{"compound": "tetragonal Ba2Ag2SeTeCl2", "space_group": "P4mm, No. 99", "method": "MN12-L", "conduction-band effective mass [mₑ]": 0.29}
{"compound": "tetragonal Ga4AlP4As", "space_group": "I-4m2, No. 119", "method": "PBEsol", "incompressibility [GPa]": 82}